DFT results

| formula | space group | method | result |
|---|---|---|---|
| triclinic Co1 F12 Ta2 | P-1 | r²SCAN+U+rVV10 | nearest-neighbour Ta–F distance 1.84 Å; nearest-neighbour Co–F distance 2.02 Å |
| orthorhombic Ga4 In1 Zn2 | Immm | r2SCAN | minimum Zn–Zn interatomic distance 2.48 Å; minimum Ga–Ga interatomic distance 2.59 Å; nearest-neighbour In–Ga distance 3.06 Å |
| monoclinic Ca1 Ga1 Zn11 | C2/m | r2SCAN | minimum Zn–Zn interatomic distance 2.54 Å; nearest-neighbour Zn–Ga distance 2.59 Å; nearest-neighbour Ca–Zn distance 3.14 Å |
| rhombohedral Ba1 Cl8 Ga2 Hg1 | R-3 | r²SCAN+rVV10 | nearest-neighbour Ga–Cl distance 2.13 Å; nearest-neighbour Ba–Cl distance 3.10 Å; nearest-neighbour Hg–Cl distance 3.57 Å |
| monoclinic Ca1 O8 Te1 V2 | C2/m | r2SCAN | nearest-neighbour V–O distance 1.64 Å; nearest-neighbour Te–O distance 2.12 Å; nearest-neighbour Ca–O distance 2.34 Å |
| Hg2CdO2(SeO4) | P-1 | r2SCAN | nearest-neighbour Se–O distance 1.63 Å; nearest-neighbour Hg–O distance 2.01 Å; nearest-neighbour Cd–O distance 2.25 Å |
| cubic Ca1 O6 Ra2 Se1 | Fm-3m | r2SCAN | nearest-neighbour Se–O distance 1.83 Å; nearest-neighbour Ca–O distance 2.33 Å; nearest-neighbour Ra–O distance 2.96 Å |
| monoclinic Cs1 S1 Se2 Si1 Tl1 | C2/m | r²SCAN+rVV10 | nearest-neighbour Si–S distance 2.19 Å; nearest-neighbour Si–Se distance 2.23 Å; nearest-neighbour Tl–Se distance 3.00 Å; nearest-neighbour Cs–Se distance 3.58 Å |
| monoclinic Cl5 Fr1 U1 | C2/m | r²SCAN+U | nearest-neighbour U–Cl distance 2.58 Å; nearest-neighbour Fr–Cl distance 3.73 Å |
| monoclinic Sn2 Sr2 Zn1 | C2/m | r2SCAN | nearest-neighbour Zn–Sn distance 2.77 Å; nearest-neighbour Sr–Zn distance 3.38 Å; nearest-neighbour Sr–Sn distance 3.40 Å |
| monoclinic O1 P2 Ti6 | C2/m | r2SCAN | nearest-neighbour Ti–O distance 2.08 Å; nearest-neighbour Ti–P distance 2.47 Å |
| monoclinic Mn1 Sc8 Zn2 | C2/m | r2SCAN | nearest-neighbour Sc–Zn distance 2.66 Å; nearest-neighbour Sc–Mn distance 2.77 Å |
| monoclinic Cl7 Cu2 Pb2 | C2/m | r²SCAN+U+rVV10 | nearest-neighbour Cu–Cl distance 2.25 Å; nearest-neighbour Pb–Cl distance 2.84 Å |
| orthorhombic In4 Rh2 Sc5 | Pbam | r2SCAN | nearest-neighbour Sc–Rh distance 2.61 Å; nearest-neighbour Rh–In distance 2.86 Å; nearest-neighbour Sc–In distance 3.03 Å |
| monoclinic Li1 Rb3 S6 U2 | C2/m | r²SCAN+rVV10 | nearest-neighbour U–S distance 2.71 Å; nearest-neighbour Li–S distance 2.82 Å; nearest-neighbour Rb–S distance 3.25 Å |
| tetragonal Ag2 Au1 Ge1 Te4 | I-42m | r²SCAN+rVV10 | nearest-neighbour Ge–Te distance 2.63 Å; nearest-neighbour Au–Te distance 2.70 Å; nearest-neighbour Ag–Te distance 2.73 Å |
| tetragonal Al1 In1 Ni2 Pd2 Ti2 | P-4m2 | r2SCAN | nearest-neighbour Pd–Al distance 2.59 Å; nearest-neighbour Ti–Ni distance 2.59 Å; nearest-neighbour Ti–Pd distance 2.59 Å; nearest-neighbour Ni–In distance 2.74 Å |
| hexagonal Ni1 Sn1 Y1 | P-62m | r2SCAN | nearest-neighbour Ni–Sn distance 2.70 Å; nearest-neighbour Y–Ni distance 2.95 Å |
| cubic Ni1 P1 Sr1 | P213 | r2SCAN | nearest-neighbour Ni–P distance 2.22 Å; nearest-neighbour Sr–P distance 3.01 Å |
| tetragonal Nb1 Sn2 Ta5 | P-4m2 | r2SCAN | nearest-neighbour Ta–Nb distance 2.63 Å; minimum Ta–Ta interatomic distance 2.63 Å; nearest-neighbour Ta–Sn distance 2.95 Å |
| NaBaUO4 | I4mm | r²SCAN+U | nearest-neighbour U–O distance 2.02 Å; nearest-neighbour Na–O distance 2.39 Å; nearest-neighbour Ba–O distance 2.47 Å |
| rhombohedral Au1 In1 O2 | R-3m | r2SCAN | nearest-neighbour Au–O distance 2.05 Å; nearest-neighbour In–O distance 2.18 Å |
| RbNaLiSb | R3m | r²SCAN+rVV10 | nearest-neighbour Li–Sb distance 2.91 Å; nearest-neighbour Na–Li distance 3.08 Å; nearest-neighbour Rb–Na distance 3.50 Å |
| orthorhombic Nb15 Ta1 | Cmmm | r2SCAN | minimum Nb–Nb interatomic distance 2.85 Å; nearest-neighbour Ta–Nb distance 2.86 Å |
| trigonal Ba1 F6 In1 Li1 | P-31c | r2SCAN | nearest-neighbour Li–F distance 2.05 Å; nearest-neighbour In–F distance 2.08 Å; nearest-neighbour Ba–F distance 2.62 Å |
| rhombohedral Cs1 O8 Ru2 | R-3m | r2SCAN | nearest-neighbour Ru–O distance 1.70 Å; nearest-neighbour Cs–O distance 3.12 Å |
| tetragonal Rb2TeBr6 | - | r²SCAN+rVV10 | nearest-neighbour Te–Br distance 2.71 Å; nearest-neighbour Rb–Br distance 3.57 Å |
| rhombohedral Fe1 Ta2 V3 | R-3m | r2SCAN | nearest-neighbour V–Fe distance 2.47 Å; nearest-neighbour Ta–V distance 2.88 Å |
| monoclinic Ag1 K1 O8 Re2 | C2/m | r2SCAN | nearest-neighbour Re–O distance 1.73 Å; nearest-neighbour Ag–O distance 2.40 Å; nearest-neighbour K–O distance 2.68 Å |
| orthorhombic Ba2 Mg5 Sn3 | Ibam | r2SCAN | nearest-neighbour Mg–Sn distance 2.86 Å; nearest-neighbour Ba–Mg distance 3.71 Å |
| tetragonal Ag8 Al4 Sc1 | I4/mmm | r2SCAN | nearest-neighbour Ag–Al distance 2.67 Å; nearest-neighbour Sc–Ag distance 3.11 Å |
| tetragonal Rh1 Sb5 Ti10 | I422 | r2SCAN | nearest-neighbour Rh–Sb distance 2.63 Å; minimum Ti–Ti interatomic distance 2.63 Å; nearest-neighbour Ti–Sb distance 2.75 Å; nearest-neighbour Ti–Rh distance 2.77 Å |